With r2SCAN, we obtain for the recoil ejection of I from the surface of I-modified H-Si(111) (originally one H on each top Si, 7.8 I/nm² in place of H) (kick along the outward normal to the I atom, which has 1 I-Si bond to the surface and is outermost, 1.15 nm² cell at 0 K) an I–Si distance (bond to the surface, before recoil) of 2.45 angstrom and a q(I) of the kicked atom (Bader partitioning, before recoil) of -0.49 e.